{"formula": "Rh3Al", "sg": "P63/mmc", "xc": "r2SCAN", "absorptive part of the interband relative permittivity at 3 eV": 18, "absorptive part of the interband relative permittivity at 5 eV": 6.4}
{"formula": "Sc2Mg2InGa", "sg": "P-6m2", "xc": "r2SCAN", "(ρλ)_max (worst transport axis) [×10⁻¹⁶ Ω m²]": 18.7, "current spin polarisation P [%]": -12}
{"formula": "AuBa3O", "sg": "C2/m", "xc": "r²SCAN+rVV10", "density ρ [g/cm³]": 5.86}
{"formula": "CoLa2Pt3Si4", "sg": "P-4m2", "xc": "r2SCAN", "magnitude of the Co spin magnetic moment with spin-orbit coupling [μ_B]": 1.43}